Calculated properties

Formula  System  Functional  Remark  Adsorption energy E_ads of the reactant (negative = exothermic) [eV]  Reaction energy after byproduct desorption, relative to the separated reactants [eV]  ΔE (separated reactants → adsorbed products, before desorption) [eV]  ΔE for desorption of the volatile product [eV]
SiO2(101) (α-cristobalite, 4.9 single silanols/nm²)  reaction Ta-O-H* + TiCl4 → Ta-O-TiCl3* + HCl (next cycle's ligand exchange; following O-H* + TaCl5 → O-TaCl4* + HCl and then O-TaCl4* + H2O → O-TaCl3(OH)* + HCl and then O-TaCl3(OH)* + H2O → O-TaCl2(OH)2* + HCl and then O-TaCl2(OH)2* + H2O → O-TaCl(OH)3* + HCl and then O-TaCl(OH)3* + H2O → O-Ta(OH)4* + HCl; the grafted Ta is bonded to one O and one OH of the surface), 1.63 nm² cell  RPBE//r²SCAN+rVV10  not checked against measurements  -0.11  0.07  0.37  -0.30